Computed values

crystal; case; theory; remark; result
amorphous phase of Ga2O3; one Ne atom, at one cell's bottleneck, in a ring of 5 Ga and 5 O atoms, centred 1.52 Å from the nearest atom of the undisturbed glass, closest contact Ne to O 2.22 Å; r2SCAN+rVV10; "not checked against measurements; a learned potential made the glass; bonds of the glass change"; "gas permeation barrier, taken as the maximum insertion energy along the easiest path through the glass with respect to the free gas 2.30 eV; energy barrier for diffusion along the easiest path through the glass (highest point minus lowest-energy site) 2.41 eV; zero-point vibrational energy correction to the permeation barrier height 0.04 eV"
amorphous phase of GeSe2; one Kr atom, at one cell's bottleneck, in a ring of 10 Ge and 10 Se atoms, centred 2.55 Å from the nearest atom of the undisturbed glass, closest contact Kr to Se 3.10 Å; r2SCAN on r2SCAN+rVV10 geometries; "not checked against measurements; a learned potential made the glass"; "gas permeation barrier, taken as the maximum insertion energy along the easiest path through the glass with respect to the free gas 0.93 eV; energy barrier for diffusion along the easiest path through the glass (highest point minus lowest-energy site) 0.86 eV"
amorphous Y2Si2O7; one Ar atom, at one cell's bottleneck, in a ring of 2 Y, 3 Si and 5 O atoms, centred 1.6 Å from the nearest atom of the undisturbed glass, closest contact Ar to O 2.55 Å; rev-vdW-DF2 on r2SCAN+rVV10 geometries; "not checked against measurements; a learned potential made the glass; bonds of the glass change; a lower path may be missing"; "gas permeation barrier, taken as the maximum insertion energy along the easiest path through the glass with respect to the free gas 3.00 eV; energy barrier for diffusion along the easiest path through the glass (highest point minus lowest-energy site) 2.42 eV"
amorphous MgAl2O4; one H2 molecule, at one cell's bottleneck, in a ring of 4 Al, 1 Mg and 5 O atoms, centred 1.55 Å from the nearest atom of the undisturbed glass, closest contact H to O 1.89 Å; PBE0-D3(BJ) on r2SCAN+rVV10 geometries; "not checked against measurements; a learned potential made the glass"; "gas permeation barrier, taken as the maximum insertion energy along the easiest path through the glass with respect to the free gas 1.73 eV; energy barrier for diffusion along the easiest path through the glass (highest point minus lowest-energy site) 1.81 eV"
amorphous phase of GeS2; one H2O molecule, one amorphous cell, at the diffusion path's bottleneck, nearest atom 1.6 Å from its center in the gas-free matrix, minimum penetrant–matrix distance H–S 2.27 Å; r2SCAN+rVV10; "not checked against measurements; a learned potential made the glass; a lower path may be missing"; "gas permeation barrier, taken as the maximum insertion energy along the easiest path through the glass with respect to the free gas 0.02 eV; energy barrier for diffusion along the easiest path through the glass (highest point minus lowest-energy site) 0.88 eV; zero-point vibrational energy correction to the permeation barrier height 0.06 eV"
amorphous phase of As2Se3; one H2O molecule, one amorphous cell, at the diffusion path's bottleneck, nearest atom 1.99 Å from its center in the gas-free matrix, minimum penetrant–matrix distance H–Se 2.32 Å; r2SCAN+rVV10; "not checked against measurements; a learned potential made the glass; one of the path's saddles is unconfirmed, so the barrier may be too low; a lower path may be missing"; "gas permeation barrier, taken as the maximum insertion energy along the easiest path through the glass with respect to the free gas 0.31 eV; energy barrier for diffusion along the easiest path through the glass (highest point minus lowest-energy site) 0.84 eV; zero-point vibrational energy correction to the permeation barrier height 0.06 eV"
amorphous SiO_x (x = 1.75) in a supercell of composition Si40O70; one N2 molecule, at one cell's bottleneck, in a ring of 7 Si and 7 O atoms, centred 1.9 Å from the nearest atom of the undisturbed glass, closest contact N to O 2.51 Å; r2SCAN on r2SCAN+rVV10 geometries; "not checked against measurements; the glass is a bond-switching model"; "gas permeation barrier, taken as the maximum insertion energy along the easiest path through the glass with respect to the free gas 1.48 eV; energy barrier for diffusion along the easiest path through the glass (highest point minus lowest-energy site) 1.51 eV"
amorphous phase of La2Si2O7; one H2O molecule, at one cell's bottleneck, in a ring of 2 La, 4 Si and 6 O atoms, centred 1.7 Å from the nearest atom of the undisturbed glass, closest contact H to O 1.52 Å; PBE0-D3(BJ) on r2SCAN+rVV10 geometries; "not checked against measurements; a learned potential made the glass; for the intact gas, which may also react with the glass; a lower path may be missing"; gas permeation barrier, taken as the maximum insertion energy along the easiest path through the glass with respect to the free gas 0.93 eV
amorphous phase of Ta2O5; one Kr atom, at one cell's bottleneck, in a ring of 6 Ta and 6 O atoms, centred 1.67 Å from the nearest atom of the undisturbed glass, closest contact Kr to O 2.55 Å; r2SCAN+rVV10; "not checked against measurements; a learned potential made the glass; bonds of the glass change; the energy may include a settling of the glass"; "gas permeation barrier, taken as the maximum insertion energy along the easiest path through the glass with respect to the free gas 3.43 eV; energy barrier for diffusion along the easiest path through the glass (highest point minus lowest-energy site) 2.91 eV; zero-point vibrational energy correction to the permeation barrier height 0.02 eV"
amorphous phase of Na2Si2O5; one H2 molecule, at one cell's bottleneck, in a ring of 2 Na, 3 Si and 5 O atoms, centred 2 Å from the nearest atom of the undisturbed glass, closest contact H to O 2.15 Å; PBE0-D3(BJ) on r2SCAN+rVV10 geometries; "not checked against measurements; a learned potential made the glass; a lower path may be missing"; "gas permeation barrier, taken as the maximum insertion energy along the easiest path through the glass with respect to the free gas 0.74 eV; energy barrier for diffusion along the easiest path through the glass (highest point minus lowest-energy site) 0.95 eV"
amorphous SiBCN with 8% H (modelled as Si28B24N54C8H10); one NO molecule; PBE0-D3(BJ) on r2SCAN+rVV10 geometries; "not checked against measurements; the glass is a bond-switching model; the search can miss sites where the gas takes an electron or reacts; for the intact gas, which may also react with the glass; may be too low, as a cell with no path isn't counted; in some cells what the saddle joins is unconfirmed, or the barrier is only a lower bound for its path, or the top is approximate, as no saddle converged"; activation energy for permeation, from the gas phase to the top of the easiest path through the glass (median of 4 cells) 0.85 eV
amorphous TiSi2O6; one CO2 molecule, at one cell's bottleneck, in a ring of 1 Ti, 7 Si and 8 O atoms, centred 1.98 Å from the nearest atom of the undisturbed glass, closest contact C to O 2.42 Å; r2SCAN+rVV10; "not checked against measurements; a learned potential made the glass; for the intact gas, which may also react with the glass"; "gas permeation barrier, taken as the maximum insertion energy along the easiest path through the glass with respect to the free gas 0.96 eV; energy barrier for diffusion along the easiest path through the glass (highest point minus lowest-energy site) 1.43 eV; zero-point vibrational energy correction to the permeation barrier height 0.05 eV"
amorphous phase of GeO2; one H2 molecule, at one cell's bottleneck, in a ring of 8 Ge and 8 O atoms, centred 2.21 Å from the nearest atom of the undisturbed glass, closest contact H to O 2.07 Å; rev-vdW-DF2 on r2SCAN+rVV10 geometries; "not checked against measurements; a learned potential made the glass"; "gas permeation barrier, taken as the maximum insertion energy along the easiest path through the glass with respect to the free gas 0.27 eV; energy barrier for diffusion along the easiest path through the glass (highest point minus lowest-energy site) 0.40 eV"
normal-density amorphous SiO2 generated by bond switching; one Cl2 molecule, at one cell's bottleneck, in a ring of 7 Si and 7 O atoms, centred 2.54 Å from the nearest atom of the undisturbed glass, closest contact Cl to O 2.61 Å; PBE0-D3(BJ) on r2SCAN+rVV10 geometries; "not checked against measurements; the glass is a bond-switching model"; "gas permeation barrier, taken as the maximum insertion energy along the easiest path through the glass with respect to the free gas 1.32 eV; energy barrier for diffusion along the easiest path through the glass (highest point minus lowest-energy site) 1.91 eV"
amorphous phase of Hf2Si2O5N2; one H2 molecule, at one cell's bottleneck, in a ring of 3 Hf, 2 Si, 1 N and 4 O atoms, centred 1.57 Å from the nearest atom of the undisturbed glass, closest contact H to O 1.69 Å; rev-vdW-DF2 on r2SCAN+rVV10 geometries; "not checked against measurements; a learned potential made the glass; bonds of the glass change"; "gas permeation barrier, taken as the maximum insertion energy along the easiest path through the glass with respect to the free gas 1.71 eV; energy barrier for diffusion along the easiest path through the glass (highest point minus lowest-energy site) 1.97 eV"
amorphous SiO_x (x = 1.5) in a supercell of composition Si44O66; one He atom; rev-vdW-DF2 on r2SCAN+rVV10 geometries; "not checked against measurements; the glass is a bond-switching model"; "activation energy for permeation, from the gas phase to the top of the easiest path through the glass (median of 5 cells) 0.21 eV; median diffusion barrier over 5 cells (highest point on the lowest-barrier path through the glass, relative to the lowest-energy site) 0.27 eV"
amorphous Ta3N5; one He atom, at one cell's bottleneck, in a ring of 5 Ta and 5 N atoms, centred 1.65 Å from the nearest atom of the undisturbed glass, closest contact He to Ta 2.02 Å; r2SCAN+rVV10; "not checked against measurements; a learned potential made the glass; bonds of the glass change"; "gas permeation barrier, taken as the maximum insertion energy along the easiest path through the glass with respect to the free gas 1.77 eV; energy barrier for diffusion along the easiest path through the glass (highest point minus lowest-energy site) 1.65 eV; zero-point vibrational energy correction to the permeation barrier height 0.09 eV"
amorphous phase of Al3O3N; one triplet O2 molecule, one amorphous cell, at the diffusion path's bottleneck, nearest atom 1.4 Å from its center in the gas-free matrix, minimum penetrant–matrix distance O–Al 2.03 Å; r2SCAN+rVV10; "not checked against measurements; a learned potential made the glass; bonds of the glass change; the search can miss sites where the gas takes an electron or reacts; for the intact gas, which may also react with the glass; the gas reacts beyond the saddle; the gas is partly an ion, which semilocal DFT favours; some of the gas's spin passes to the glass"; "gas permeation barrier, taken as the maximum insertion energy along the easiest path through the glass with respect to the free gas 4.18 eV; zero-point vibrational energy correction to the permeation barrier height 0.05 eV"